DFT results

Compound	Symmetry	Method	Result
Mg2PdZn2	C2/c	r2SCAN meta-GGA	Drude plasma frequency 6.26 eV; RMS Fermi velocity 8.98 ×10⁵ m/s; ρ0λ product 12.2 ×10⁻¹⁶ Ω m²; ħω_p,min 5.55 eV; maximum plasma energy ħω_p 6.78 eV; resistivity scaling figure of merit ρλ for the best axis 10.6 ×10⁻¹⁶ Ω m²
In2OSc6	Fm-3m	r2SCAN meta-GGA	Drude plasma frequency 2.06 eV; RMS Fermi velocity 2.11 ×10⁵ m/s; ρ0λ product 26.1 ×10⁻¹⁶ Ω m²; spin polarization of the current 46 %